HSE06 at r2SCAN's lattice gives the Si_Zr–Nb_Zr pair in monoclinic zirconia [P21/c] (q = +1, point group C1) an average distance between the defect Si atom and 3 neighboring O atoms of 1.657 Å.